Calculated properties

Task: estimate the r2SCAN+rVV10 result for a surface Hf atom (bonded to 6 O, and to F of the adsorbate; 1.1 Å below the adsorbate-free surface's top heavy atom) beside reacted hexafluorobutadiene (turned into C4HF6 (with H from the slab, on Hf and O)) on hydroxylated (001) surface of monoclinic HfO2 with 7.6 bridging OH groups per nm² (adsorbed at a surface density of 0.95 × 10¹⁴ per cm²) (remark: other products may be lower).
Answer: d_min(Hf–O) 2.02 Å, length of the longest hafnium–oxygen bond 2.32 Å and surface–adsorbate Hf–F bond length 2.45 Å